We ran r2SCAN+rVV10 on rescaled rev-vdW-DF2 geometries on subsurface interstitial F under the Si-terminated hexagonal MoSi2(10-11) surface (1.4 F atoms/nm², most stable site 2.15 to 4.3 Å deep) (remark: the same calculation in rev-vdW-DF2 missed its lab check on pure metals; metastable, as a structure with a displaced host atom lies lower) and found that its absorption energy (F taken from gaseous HF minus ½ H2, negative if exothermic) is 3.56 eV and its energy relative to F on the surface is 4.90 eV.
We ran RPBE on rescaled rev-vdW-DF2 geometries on interstitial boron just below the ruthenium (10-10) surface (B areal density 1.4 nm⁻², energetically preferred site between 2.15 and 4.3 Å deep) (remark: the same calculation in rev-vdW-DF2 missed its lab check on pure metals) and found that its absorption energy (B taken from gaseous BH3 minus 3/2 H2, negative if exothermic) is 0.06 eV and its energy relative to B on the surface is 1.16 eV.
We ran rev-vdW-DF2 on S absorbed interstitially just under the Si-terminated NbSi2(10-12) surface (most stable subsurface site within 2.15 Å of the surface, 1.0 S per nm²) (remark: this method missed its lab check on pure metals; a host atom moved far off its site; metastable, as a structure with a displaced host atom lies over 1 eV lower) and found that its absorption energy (S taken from gaseous H2S minus H2, negative if exothermic) is 2.75 eV and its energy relative to S on the surface is 4.98 eV.